Simulation summary

[r²SCAN + SOC] TaFe4Al3 (P4/mmm): magneto-crystalline anisotropy energy density K_MCA = 0.43 MJ/m³, magnetic anisotropy energy (MAE) = 0.069 meV per magnetic atom